Relaxed structures from a DFT study of interstitial O at the Σ5 (310)[001] symmetric tilt grain boundary in CsCl-type NiAl

They can include metastable forms and reference structures, such as a clean host or a free molecule. Learned potentials proposed many of the starting structures, and made any amorphous part.

A slab (Al84Ni84O, net moment 1.8 μB), relaxed in r2SCAN with the first 24 atoms held:
169
Lattice="8.5913 0 0 0 9.056 0 0 0 38.56" pbc="T T F"
Al 1.433 8.987 15.665
Al 4.297 8.987 15.665
Al 7.16 8.987 15.665
Al 1.433 2.622 16.239
Al 4.297 2.622 16.239
Al 7.16 2.622 16.239
Ni 0.001 7.125 16.329
Ni 2.865 7.125 16.329
Ni 5.728 7.125 16.329
Ni 0.001 0.925 17.533
Ni 2.865 0.925 17.533
Ni 5.728 0.925 17.533
Al 1.433 5.325 17.505
Al 4.297 5.325 17.505
Al 7.16 5.325 17.505
Ni 0.001 7.131 18.692
Ni 2.865 7.131 18.692
Ni 5.728 7.131 18.692
Al 1.433 2.632 18.786
Al 4.297 2.632 18.786
Al 7.16 2.632 18.786
Al 1.433 8.985 19.389
Al 4.297 8.985 19.389
Al 7.16 8.985 19.389
O 0.002 8.969 5.294
Al 1.359 8.818 6.375
Al 7.237 8.818 6.376
Al 4.298 8.79 6.475
Ni 2.857 4.569 6.643
Ni 5.739 4.569 6.643
Ni 0.002 4.573 6.672
Al 4.298 2.708 7.232
Al 1.418 2.723 7.277
Al 7.178 2.723 7.276
Ni 2.817 7.159 7.387
Ni 5.78 7.159 7.387
Ni 0.002 7.068 7.525
Ni 2.811 0.852 8.027
Ni 5.784 0.852 8.027
Ni 0.003 0.853 8.258
Al 4.298 5.396 8.313
Al 1.453 5.356 8.36
Al 7.142 5.356 8.36
Al 4.298 8.088 9.14
Ni 0.002 3.501 9.234
Ni 2.887 3.504 9.201
Ni 5.709 3.503 9.201
Al 1.44 8.082 9.168
Al 7.156 8.082 9.168
Al 1.459 1.697 10.027
Al 4.298 1.672 9.974
Al 7.137 1.697 10.027
Ni 2.877 6.3 10.148
Ni 5.718 6.301 10.149
Ni 0.002 6.267 10.177
Al 1.447 4.434 10.99
Al 4.298 4.441 10.981
Al 7.148 4.434 10.99
Ni 0.002 8.969 10.979
Ni 2.88 8.956 10.992
Ni 5.715 8.956 10.993
Ni 0.002 2.604 11.846
Ni 2.88 2.59 11.837
Ni 5.716 2.59 11.837
Al 1.436 7.185 11.938
Al 4.297 7.181 11.943
Al 7.159 7.185 11.938
Al 1.436 0.807 12.773
Al 4.297 0.802 12.781
Al 7.159 0.806 12.773
Ni 0.001 5.353 12.787
Ni 2.868 5.358 12.795
Ni 5.727 5.358 12.795
Al 1.438 3.538 13.66
Al 4.297 3.54 13.662
Al 7.157 3.538 13.66
Ni 0.002 8.102 13.774
Ni 2.865 8.096 13.783
Ni 5.729 8.096 13.782
Ni 0.001 1.696 14.53
Ni 2.865 1.692 14.534
Ni 5.729 1.692 14.533
Al 1.432 6.258 14.603
Al 4.297 6.257 14.607
Al 7.162 6.259 14.603
Ni 0.001 4.484 15.498
Ni 2.864 4.486 15.505
Ni 5.73 4.486 15.505
Ni 0.002 4.507 19.497
Ni 2.866 4.506 19.499
Ni 5.729 4.506 19.499
Al 1.434 6.27 20.427
Al 4.297 6.27 20.427
Al 7.161 6.27 20.427
Ni 0.001 1.698 20.488
Ni 2.865 1.698 20.487
Ni 5.728 1.698 20.488
Al 1.433 3.563 21.345
Al 4.297 3.563 21.346
Al 7.161 3.563 21.345
Ni 0.002 8.09 21.275
Ni 2.866 8.091 21.274
Ni 5.729 8.09 21.274
Ni 0.002 5.371 22.234
Ni 2.866 5.371 22.235
Ni 5.73 5.371 22.235
Al 1.434 0.814 22.253
Al 4.297 0.814 22.254
Al 7.161 0.814 22.254
Ni 0.003 2.644 23.149
Ni 2.866 2.644 23.148
Ni 5.73 2.644 23.148
Al 1.434 7.18 23.13
Al 4.298 7.18 23.13
Al 7.162 7.18 23.13
Al 1.435 4.463 24.048
Al 4.298 4.463 24.048
Al 7.162 4.463 24.048
Ni 0.003 8.975 24.058
Ni 2.866 8.975 24.059
Ni 5.73 8.975 24.059
Al 1.435 1.743 24.945
Al 4.299 1.743 24.945
Al 7.162 1.743 24.945
Ni 0.003 6.264 24.961
Ni 2.867 6.264 24.961
Ni 5.73 6.264 24.961
Ni 0.003 3.556 25.85
Ni 2.867 3.556 25.851
Ni 5.731 3.556 25.851
Al 1.435 8.072 25.861
Al 4.299 8.072 25.861
Al 7.163 8.072 25.861
Ni 0.003 0.859 26.745
Ni 2.867 0.859 26.746
Ni 5.731 0.859 26.746
Al 1.435 5.347 26.795
Al 4.299 5.347 26.795
Al 7.163 5.347 26.795
Al 1.436 2.677 27.666
Al 4.3 2.677 27.666
Al 7.164 2.677 27.666
Ni 0.004 7.142 27.66
Ni 2.868 7.142 27.66
Ni 5.732 7.142 27.66
Al 1.436 8.982 28.519
Al 4.3 8.982 28.519
Al 7.163 8.982 28.519
Ni 0.004 4.466 28.675
Ni 2.868 4.466 28.675
Ni 5.732 4.466 28.675
Ni 0.004 1.723 29.398
Ni 2.868 1.723 29.397
Ni 5.731 1.723 29.397
Al 1.436 6.288 29.568
Al 4.3 6.288 29.568
Al 7.163 6.288 29.568
Ni 0.004 8.128 30.229
Ni 2.868 8.128 30.229
Ni 5.731 8.128 30.229
Al 1.436 3.506 30.441
Al 4.3 3.506 30.441
Al 7.163 3.506 30.441
Al 1.436 0.706 31.29
Al 4.3 0.706 31.29
Al 7.164 0.706 31.29
Ni 0.004 2.456 32.028
Ni 2.868 2.456 32.028
Ni 5.732 2.456 32.028

A slab (Al84Ni84O, net moment 1.6 μB), relaxed in r2SCAN with the first 24 atoms held:
169
Lattice="8.5913 0 0 0 9.056 0 0 0 38.56" pbc="T T F"
Al 1.433 8.987 15.665
Al 4.297 8.987 15.665
Al 7.16 8.987 15.665
Al 1.433 2.622 16.239
Al 4.297 2.622 16.239
Al 7.16 2.622 16.239
Ni 0.001 7.125 16.329
Ni 2.865 7.125 16.329
Ni 5.728 7.125 16.329
Ni 0.001 0.925 17.533
Ni 2.865 0.925 17.533
Ni 5.728 0.925 17.533
Al 1.433 5.325 17.505
Al 4.297 5.325 17.505
Al 7.16 5.325 17.505
Ni 0.001 7.131 18.692
Ni 2.865 7.131 18.692
Ni 5.728 7.131 18.692
Al 1.433 2.632 18.786
Al 4.297 2.632 18.786
Al 7.16 2.632 18.786
Al 1.433 8.985 19.389
Al 4.297 8.985 19.389
Al 7.16 8.985 19.389
O 1.427 1.406 5.637
Al 1.434 8.926 6.427
Al 4.343 8.832 6.548
Al 7.117 8.831 6.549
Ni 2.888 4.585 6.631
Ni 5.729 4.588 6.647
Ni 8.57 4.585 6.632
Al 1.434 2.634 6.902
Al 4.319 2.724 7.257
Al 7.139 2.725 7.258
Ni 5.729 7.114 7.423
Ni 0.024 7.214 7.4
Ni 2.845 7.214 7.399
Ni 5.73 0.902 8.177
Ni 2.94 0.843 8.255
Ni 8.519 0.841 8.258
Al 1.434 5.395 8.29
Al 4.28 5.387 8.335
Al 7.178 5.387 8.335
Ni 0.043 3.466 9.1
Ni 2.825 3.467 9.101
Ni 5.729 3.525 9.211
Al 1.435 8.108 9.173
Al 4.318 8.068 9.199
Al 7.141 8.067 9.199
Al 1.435 1.695 10.022
Al 4.308 1.721 10.058
Al 7.152 1.722 10.058
Ni 0.019 6.293 10.124
Ni 2.849 6.293 10.125
Ni 5.729 6.256 10.153
Al 1.434 4.428 10.941
Al 4.272 4.43 10.962
Al 7.187 4.43 10.962
Ni 2.878 8.974 10.997
Ni 5.729 8.96 11.028
Ni 8.581 8.974 10.996
Ni 0.016 2.611 11.852
Ni 2.852 2.611 11.852
Ni 5.729 2.623 11.861
Al 1.434 7.186 11.931
Al 4.294 7.172 11.934
Al 7.164 7.172 11.933
Al 1.433 0.806 12.779
Al 4.296 0.814 12.789
Al 7.163 0.814 12.788
Ni 0.011 5.347 12.775
Ni 2.855 5.347 12.775
Ni 5.729 5.345 12.783
Al 1.434 3.545 13.667
Al 4.292 3.546 13.666
Al 7.166 3.546 13.665
Ni 0 8.098 13.773
Ni 2.867 8.098 13.774
Ni 5.729 8.095 13.776
Ni 0.004 1.693 14.542
Ni 2.862 1.693 14.542
Ni 5.729 1.701 14.536
Al 1.433 6.259 14.597
Al 4.295 6.256 14.596
Al 7.163 6.256 14.596
Ni 0.002 4.488 15.51
Ni 2.864 4.488 15.51
Ni 5.729 4.489 15.505
Ni 0.002 4.506 19.499
Ni 2.865 4.506 19.499
Ni 5.729 4.506 19.499
Al 1.433 6.271 20.427
Al 4.297 6.27 20.427
Al 7.161 6.27 20.427
Ni 0.001 1.699 20.488
Ni 2.865 1.699 20.488
Ni 5.729 1.698 20.488
Al 1.434 3.563 21.346
Al 4.298 3.563 21.346
Al 7.161 3.563 21.346
Ni 0.002 8.091 21.275
Ni 2.865 8.091 21.275
Ni 5.729 8.091 21.275
Ni 0.002 5.371 22.235
Ni 2.866 5.371 22.235
Ni 5.73 5.371 22.235
Al 1.433 0.814 22.254
Al 4.297 0.814 22.254
Al 7.161 0.814 22.254
Ni 0.003 2.645 23.149
Ni 2.866 2.645 23.149
Ni 5.73 2.645 23.149
Al 1.434 7.18 23.131
Al 4.298 7.181 23.131
Al 7.162 7.181 23.131
Al 1.434 4.463 24.048
Al 4.298 4.463 24.049
Al 7.162 4.463 24.049
Ni 0.003 8.975 24.059
Ni 2.866 8.975 24.059
Ni 5.73 8.975 24.059
Al 1.435 1.743 24.945
Al 4.299 1.743 24.945
Al 7.162 1.743 24.945
Ni 0.003 6.265 24.962
Ni 2.867 6.265 24.961
Ni 5.73 6.265 24.961
Ni 0.003 3.556 25.851
Ni 2.867 3.556 25.851
Ni 5.731 3.556 25.851
Al 1.435 8.072 25.861
Al 4.299 8.072 25.861
Al 7.163 8.072 25.861
Ni 0.003 0.859 26.746
Ni 2.867 0.859 26.746
Ni 5.731 0.859 26.746
Al 1.435 5.347 26.796
Al 4.299 5.347 26.796
Al 7.163 5.347 26.796
Al 1.436 2.677 27.666
Al 4.3 2.677 27.666
Al 7.163 2.677 27.666
Ni 0.004 7.143 27.66
Ni 2.868 7.143 27.66
Ni 5.731 7.143 27.66
Al 1.436 8.982 28.519
Al 4.3 8.982 28.519
Al 7.163 8.982 28.519
Ni 0.004 4.466 28.676
Ni 2.868 4.466 28.676
Ni 5.731 4.466 28.676
Ni 0.004 1.724 29.398
Ni 2.868 1.724 29.398
Ni 5.731 1.724 29.398
Al 1.436 6.288 29.569
Al 4.3 6.288 29.569
Al 7.163 6.288 29.569
Ni 0.004 8.128 30.229
Ni 2.867 8.128 30.229
Ni 5.731 8.128 30.229
Al 1.436 3.506 30.442
Al 4.3 3.506 30.442
Al 7.163 3.506 30.442
Al 1.436 0.706 31.291
Al 4.3 0.706 31.291
Al 7.164 0.706 31.291
Ni 0.004 2.457 32.028
Ni 2.868 2.457 32.028
Ni 5.732 2.456 32.028

A slab (Al84Ni84O, net moment 1.3 μB), relaxed in r2SCAN with the first 24 atoms held:
169
Lattice="8.5913 0 0 0 9.056 0 0 0 38.56" pbc="T T F"
Al 1.433 8.987 15.665
Al 4.297 8.987 15.665
Al 7.16 8.987 15.665
Al 1.433 2.622 16.239
Al 4.297 2.622 16.239
Al 7.16 2.622 16.239
Ni 0.001 7.125 16.329
Ni 2.865 7.125 16.329
Ni 5.728 7.125 16.329
Ni 0.001 0.925 17.533
Ni 2.865 0.925 17.533
Ni 5.728 0.925 17.533
Al 1.433 5.325 17.505
Al 4.297 5.325 17.505
Al 7.16 5.325 17.505
Ni 0.001 7.131 18.692
Ni 2.865 7.131 18.692
Ni 5.728 7.131 18.692
Al 1.433 2.632 18.786
Al 4.297 2.632 18.786
Al 7.16 2.632 18.786
Al 1.433 8.985 19.389
Al 4.297 8.985 19.389
Al 7.16 8.985 19.389
Al 1.434 8.825 6.5
Al 4.298 8.825 6.5
Al 7.162 8.825 6.5
Ni 0.001 4.575 6.643
Ni 2.865 4.575 6.643
Ni 5.729 4.575 6.643
Al 1.434 2.725 7.248
Al 4.298 2.725 7.248
Al 7.161 2.725 7.248
Ni 0.002 7.136 7.399
Ni 2.866 7.136 7.399
Ni 5.73 7.136 7.399
Ni 0.002 0.877 8.125
Ni 2.866 0.877 8.125
Ni 5.729 0.877 8.125
Al 1.434 5.374 8.339
Al 4.298 5.374 8.339
Al 7.161 5.374 8.339
Ni 0.002 3.506 9.209
Ni 2.866 3.506 9.209
Ni 5.73 3.506 9.209
Al 1.434 8.079 9.167
Al 4.298 8.079 9.167
Al 7.162 8.079 9.167
Al 1.434 1.692 10.019
Al 4.298 1.692 10.019
Al 7.162 1.692 10.019
Ni 0.002 6.283 10.15
Ni 2.865 6.283 10.15
Ni 5.729 6.283 10.15
Al 1.434 4.436 10.986
Al 4.298 4.437 10.986
Al 7.161 4.436 10.986
Ni 0.002 8.957 10.995
Ni 2.866 8.957 10.995
Ni 5.729 8.957 10.995
Ni 0.002 2.598 11.845
Ni 2.866 2.599 11.845
Ni 5.73 2.599 11.844
Al 1.434 7.179 11.937
Al 4.297 7.179 11.937
Al 7.161 7.179 11.937
Al 1.433 0.805 12.777
Al 4.297 0.805 12.777
Al 7.161 0.805 12.777
Ni 0.002 5.354 12.795
Ni 2.865 5.354 12.795
Ni 5.729 5.354 12.795
Al 1.434 3.539 13.663
Al 4.298 3.539 13.663
Al 7.161 3.539 13.663
Ni 0.002 8.096 13.778
Ni 2.866 8.096 13.777
Ni 5.729 8.096 13.777
Ni 0.001 1.693 14.533
Ni 2.865 1.693 14.533
Ni 5.729 1.692 14.532
Al 1.433 6.258 14.605
Al 4.297 6.258 14.604
Al 7.161 6.258 14.605
Ni 0.001 4.486 15.504
Ni 2.865 4.486 15.504
Ni 5.729 4.486 15.504
Ni 0.002 4.507 19.497
Ni 2.865 4.507 19.497
Ni 5.729 4.507 19.5
Al 1.433 6.271 20.428
Al 4.297 6.27 20.428
Al 7.161 6.27 20.427
Ni 0.001 1.699 20.488
Ni 2.865 1.699 20.488
Ni 5.729 1.698 20.486
Al 1.434 3.563 21.344
Al 4.298 3.563 21.344
Al 7.161 3.563 21.344
Ni 0.001 8.09 21.278
Ni 2.866 8.09 21.278
Ni 5.729 8.09 21.275
Ni 0.002 5.369 22.233
Ni 2.866 5.369 22.233
Ni 5.73 5.369 22.235
Al 1.433 0.815 22.251
Al 4.299 0.815 22.253
Al 7.159 0.815 22.253
Ni 0.002 2.646 23.147
Ni 2.867 2.646 23.147
Ni 5.73 2.647 23.147
Al 1.434 7.176 23.131
Al 4.298 7.178 23.132
Al 7.162 7.178 23.132
Al 1.435 4.464 24.05
Al 4.298 4.463 24.052
Al 7.162 4.463 24.052
Ni 0.003 8.973 24.051
Ni 2.867 8.974 24.051
Ni 5.73 8.977 24.061
Al 1.435 1.744 24.938
Al 4.299 1.746 24.942
Al 7.163 1.746 24.942
Ni 0.003 6.264 24.968
Ni 2.867 6.264 24.968
Ni 5.731 6.265 24.961
Ni 0.006 3.553 25.855
Ni 2.864 3.553 25.855
Ni 5.731 3.557 25.86
Al 1.435 8.069 25.856
Al 4.299 8.072 25.86
Al 7.163 8.072 25.86
Ni 0.011 0.857 26.732
Ni 2.86 0.857 26.732
Ni 5.731 0.865 26.735
Al 1.436 5.348 26.801
Al 4.297 5.349 26.796
Al 7.165 5.349 26.796
Al 1.436 2.666 27.676
Al 4.283 2.673 27.671
Al 7.18 2.673 27.671
Ni 5.732 7.145 27.663
Ni 0.008 7.153 27.671
Ni 2.865 7.153 27.67
Al 1.436 8.991 28.512
Al 4.297 8.994 28.507
Al 7.167 8.994 28.507
Ni 0.009 4.468 28.678
Ni 2.864 4.468 28.678
Ni 5.732 4.464 28.668
Ni 5.732 1.731 29.362
Ni 0.032 1.719 29.465
Ni 2.841 1.719 29.464
Al 1.436 6.288 29.585
Al 4.296 6.286 29.558
Al 7.168 6.286 29.558
Ni 0.002 8.135 30.223
Ni 2.87 8.135 30.223
Ni 5.732 8.106 30.205
Al 1.437 3.489 30.413
Al 4.311 3.526 30.429
Al 7.152 3.526 30.429
Al 4.35 0.699 31.241
Al 7.115 0.7 31.241
Al 1.437 0.627 31.34
Ni 5.732 2.482 32.019
Ni 3.051 2.465 32.114
Ni 8.415 2.465 32.114
O 1.437 1.722 32.748

A slab (Al84Ni84O, net moment 1.4 μB), relaxed in r2SCAN with the first 24 atoms held:
169
Lattice="8.5913 0 0 0 9.056 0 0 0 38.56" pbc="T T F"
Al 1.433 8.987 15.665
Al 4.297 8.987 15.665
Al 7.16 8.987 15.665
Al 1.433 2.622 16.239
Al 4.297 2.622 16.239
Al 7.16 2.622 16.239
Ni 0.001 7.125 16.329
Ni 2.865 7.125 16.329
Ni 5.728 7.125 16.329
Ni 0.001 0.925 17.533
Ni 2.865 0.925 17.533
Ni 5.728 0.925 17.533
Al 1.433 5.325 17.505
Al 4.297 5.325 17.505
Al 7.16 5.325 17.505
Ni 0.001 7.131 18.692
Ni 2.865 7.131 18.692
Ni 5.728 7.131 18.692
Al 1.433 2.632 18.786
Al 4.297 2.632 18.786
Al 7.16 2.632 18.786
Al 1.433 8.985 19.389
Al 4.297 8.985 19.389
Al 7.16 8.985 19.389
Al 1.434 8.825 6.5
Al 4.298 8.825 6.5
Al 7.162 8.825 6.5
Ni 0.001 4.574 6.643
Ni 2.865 4.574 6.643
Ni 5.729 4.574 6.643
Al 1.434 2.725 7.248
Al 4.297 2.725 7.249
Al 7.161 2.725 7.248
Ni 0.002 7.135 7.399
Ni 2.866 7.135 7.399
Ni 5.73 7.135 7.399
Ni 0.002 0.877 8.125
Ni 2.866 0.877 8.125
Ni 5.73 0.877 8.125
Al 1.434 5.374 8.339
Al 4.297 5.374 8.339
Al 7.161 5.374 8.339
Ni 0.002 3.506 9.209
Ni 2.866 3.506 9.209
Ni 5.729 3.506 9.209
Al 1.434 8.079 9.167
Al 4.298 8.079 9.167
Al 7.162 8.079 9.167
Al 1.434 1.692 10.019
Al 4.298 1.692 10.019
Al 7.162 1.692 10.019
Ni 0.002 6.283 10.15
Ni 2.865 6.283 10.15
Ni 5.729 6.283 10.15
Al 1.434 4.436 10.986
Al 4.298 4.436 10.986
Al 7.161 4.436 10.986
Ni 0.002 8.957 10.995
Ni 2.866 8.957 10.995
Ni 5.729 8.957 10.995
Ni 0.002 2.598 11.845
Ni 2.866 2.598 11.845
Ni 5.73 2.598 11.844
Al 1.433 7.179 11.937
Al 4.297 7.179 11.937
Al 7.161 7.179 11.937
Al 1.433 0.805 12.777
Al 4.297 0.805 12.777
Al 7.161 0.805 12.777
Ni 0.002 5.354 12.795
Ni 2.865 5.354 12.795
Ni 5.729 5.354 12.795
Al 1.434 3.539 13.663
Al 4.297 3.539 13.663
Al 7.161 3.539 13.663
Ni 0.002 8.096 13.777
Ni 2.866 8.096 13.777
Ni 5.729 8.096 13.777
Ni 0.001 1.693 14.532
Ni 2.865 1.693 14.532
Ni 5.729 1.693 14.532
Al 1.433 6.258 14.605
Al 4.297 6.258 14.604
Al 7.161 6.258 14.605
Ni 0.001 4.486 15.504
Ni 2.865 4.486 15.504
Ni 5.729 4.486 15.504
Ni 0.001 4.508 19.497
Ni 2.866 4.508 19.497
Ni 5.729 4.508 19.496
Al 1.434 6.27 20.427
Al 4.298 6.271 20.429
Al 7.16 6.27 20.429
Ni 0 1.699 20.487
Ni 2.866 1.698 20.487
Ni 5.729 1.699 20.487
Al 1.434 3.565 21.34
Al 4.299 3.565 21.343
Al 7.16 3.565 21.342
Ni 0.001 8.088 21.277
Ni 2.866 8.088 21.277
Ni 5.73 8.091 21.279
Al 1.433 0.813 22.25
Ni 0.001 5.369 22.236
Ni 2.867 5.369 22.235
Ni 5.73 5.369 22.242
Al 4.297 0.814 22.253
Al 7.162 0.814 22.253
Ni 0.003 2.647 23.136
Ni 2.866 2.647 23.136
Ni 5.73 2.649 23.146
Al 1.435 7.176 23.133
Al 4.298 7.178 23.136
Al 7.162 7.178 23.136
Al 1.434 4.462 24.047
Al 4.298 4.462 24.056
Al 7.162 4.462 24.056
Ni 0.007 8.973 24.056
Ni 2.862 8.973 24.056
Ni 5.73 8.978 24.054
Al 1.435 1.75 24.935
Al 4.292 1.751 24.935
Al 7.169 1.752 24.935
Ni 0.009 6.261 24.973
Ni 2.861 6.261 24.973
Ni 5.73 6.26 24.971
Ni 0.013 3.558 25.856
Ni 2.858 3.558 25.855
Ni 5.73 3.551 25.87
Al 1.435 8.069 25.871
Al 4.289 8.072 25.856
Al 7.173 8.071 25.856
Ni 0.015 0.878 26.731
Ni 2.856 0.877 26.732
Ni 5.731 0.884 26.707
Al 1.436 5.348 26.803
Al 4.293 5.339 26.805
Al 7.169 5.34 26.805
Ni 5.731 7.138 27.624
Al 1.436 2.683 27.694
Al 4.269 2.676 27.685
Al 7.194 2.677 27.685
Ni 0.024 7.133 27.708
Ni 2.848 7.133 27.707
Al 1.436 8.978 28.501
Al 4.325 9.023 28.452
Al 7.137 9.023 28.451
Ni 5.731 4.397 28.681
Ni 0.041 4.505 28.726
Ni 2.832 4.504 28.727
Ni 0.039 1.675 29.447
Ni 2.833 1.675 29.448
Ni 5.732 1.753 29.395
Al 4.367 6.221 29.538
Al 7.097 6.222 29.537
Al 1.437 6.367 29.66
Ni 3.19 8.104 30.223
Ni 5.731 8.141 30.178
Ni 8.275 8.106 30.219
Al 1.436 3.533 30.465
Al 4.264 3.475 30.48
Al 7.201 3.476 30.478
O 1.437 7.614 31.062
Al 1.435 0.432 31.302
Al 4.363 0.731 31.336
Al 7.101 0.728 31.335
Ni 0.122 2.311 32
Ni 2.746 2.311 32.001
Ni 5.736 2.493 32.069

A slab (Al84Ni84O, net moment 1.6 μB), relaxed in r2SCAN with the first 24 atoms held:
169
Lattice="8.5913 0 0 0 9.056 0 0 0 38.56" pbc="T T F"
Al 1.433 8.987 15.665
Al 4.297 8.987 15.665
Al 7.16 8.987 15.665
Al 1.433 2.622 16.239
Al 4.297 2.622 16.239
Al 7.16 2.622 16.239
Ni 0.001 7.125 16.329
Ni 2.865 7.125 16.329
Ni 5.728 7.125 16.329
Ni 0.001 0.925 17.533
Ni 2.865 0.925 17.533
Ni 5.728 0.925 17.533
Al 1.433 5.325 17.505
Al 4.297 5.325 17.505
Al 7.16 5.325 17.505
Ni 0.001 7.131 18.692
Ni 2.865 7.131 18.692
Ni 5.728 7.131 18.692
Al 1.433 2.632 18.786
Al 4.297 2.632 18.786
Al 7.16 2.632 18.786
Al 1.433 8.985 19.389
Al 4.297 8.985 19.389
Al 7.16 8.985 19.389
O 8.388 7.928 5.671
Al 7.601 6.333 6.174
Al 4.233 8.755 6.502
Al 1.263 8.479 6.625
Al 7.126 8.908 6.584
Ni 8.587 4.331 6.696
Ni 2.732 4.546 6.729
Ni 5.91 4.553 6.707
Al 4.286 2.711 7.239
Al 1.458 2.582 7.252
Al 7.138 2.599 7.297
Ni 5.679 7.139 7.406
Ni 2.906 7.085 7.518
Ni 2.823 0.79 8.093
Ni 0.03 0.833 8.223
Ni 5.665 0.813 8.16
Al 4.35 5.33 8.318
Al 1.236 5.487 8.3
Ni 7.257 5.443 8.426
Al 7.203 7.943 9.141
Ni 0.004 3.443 9.168
Ni 2.839 3.536 9.175
Ni 5.735 3.478 9.155
Al 1.438 8.066 9.243
Al 4.29 8.073 9.222
Al 1.452 1.699 10.038
Al 4.275 1.708 10.001
Al 7.144 1.667 10.022
Ni 2.852 6.25 10.134
Ni 5.683 6.285 10.162
Ni 0.06 6.299 10.267
Al 7.166 4.465 10.899
Al 1.427 4.421 10.974
Al 4.297 4.422 10.966
Ni 2.877 8.978 11.03
Ni 5.731 8.956 10.987
Ni 8.574 8.958 10.979
Ni 2.868 2.604 11.845
Ni 5.741 2.613 11.816
Ni 8.575 2.607 11.827
Al 4.293 7.172 11.938
Al 7.147 7.184 11.947
Al 1.452 7.189 11.969
Al 1.421 0.813 12.778
Al 4.311 0.816 12.778
Al 7.157 0.806 12.774
Ni 2.866 5.338 12.787
Ni 5.735 5.343 12.777
Ni 8.585 5.352 12.792
Al 7.159 3.541 13.649
Al 1.429 3.537 13.659
Al 4.303 3.537 13.657
Ni 2.871 8.102 13.781
Ni 5.726 8.101 13.785
Ni 8.589 8.105 13.79
Ni 2.866 1.693 14.534
Ni 5.732 1.696 14.537
Ni 8.588 1.696 14.533
Al 1.434 6.256 14.604
Al 4.298 6.253 14.598
Al 7.158 6.257 14.602
Ni -0.001 4.484 15.489
Ni 2.867 4.484 15.503
Ni 5.728 4.483 15.5
Ni 0.002 4.507 19.499
Ni 2.866 4.507 19.497
Ni 5.729 4.507 19.498
Al 1.434 6.27 20.427
Al 4.297 6.27 20.427
Al 7.161 6.27 20.427
Ni 0.001 1.698 20.488
Ni 2.865 1.698 20.487
Ni 5.729 1.698 20.486
Al 1.434 3.562 21.345
Al 4.297 3.562 21.345
Al 7.161 3.562 21.345
Ni 0.002 8.09 21.275
Ni 2.866 8.09 21.274
Ni 5.729 8.09 21.275
Ni 0.002 5.37 22.234
Ni 2.866 5.371 22.235
Ni 5.729 5.37 22.235
Al 1.434 0.814 22.254
Al 4.298 0.814 22.254
Al 7.161 0.814 22.254
Ni 0.003 2.644 23.149
Ni 2.866 2.644 23.149
Ni 5.73 2.644 23.148
Al 1.435 7.18 23.13
Al 4.298 7.18 23.13
Al 7.162 7.18 23.13
Al 1.435 4.463 24.048
Al 4.298 4.463 24.048
Al 7.162 4.463 24.048
Ni 0.003 8.974 24.058
Ni 2.867 8.975 24.059
Ni 5.73 8.975 24.059
Al 1.435 1.743 24.945
Al 4.299 1.743 24.945
Al 7.163 1.742 24.945
Ni 0.003 6.264 24.961
Ni 2.867 6.265 24.962
Ni 5.731 6.264 24.961
Ni 0.003 3.556 25.85
Ni 2.867 3.556 25.851
Ni 5.731 3.556 25.851
Al 1.435 8.072 25.861
Al 4.299 8.072 25.861
Al 7.163 8.072 25.861
Ni 0.004 0.859 26.746
Ni 2.867 0.859 26.746
Ni 5.731 0.859 26.746
Al 1.435 5.347 26.796
Al 4.299 5.347 26.796
Al 7.163 5.347 26.796
Al 1.436 2.677 27.666
Al 4.3 2.677 27.666
Al 7.164 2.677 27.666
Ni 0.004 7.143 27.661
Ni 2.868 7.143 27.66
Ni 5.732 7.143 27.66
Al 1.436 8.982 28.519
Al 4.3 8.982 28.519
Al 7.164 8.982 28.519
Ni 0.004 4.467 28.676
Ni 2.868 4.466 28.675
Ni 5.732 4.466 28.676
Ni 0.004 1.724 29.398
Ni 2.868 1.724 29.398
Ni 5.732 1.724 29.398
Al 1.436 6.288 29.569
Al 4.3 6.288 29.568
Al 7.164 6.288 29.569
Ni 0.004 8.128 30.229
Ni 2.868 8.128 30.229
Ni 5.732 8.128 30.229
Al 1.436 3.506 30.442
Al 4.3 3.506 30.442
Al 7.164 3.506 30.442
Al 1.437 0.706 31.291
Al 4.3 0.706 31.291
Al 7.164 0.707 31.291
Ni 0.005 2.457 32.029
Ni 2.868 2.457 32.029
Ni 5.732 2.457 32.029
